Computed values

When the Pd8 S1 Si2 (110) surface (space group C2/m, monoclinic) (3.8 Å thin film) is calculated with GGA-PBEsol, the surface energy γ is 1.57 J/m2.
When the (111) surface of Cs2NpBr6 (space group Fm-3m) (12.7 Å film) is calculated with GGA-PBEsol, the largest local magnetic moment (spin contribution) is 3.002 μB.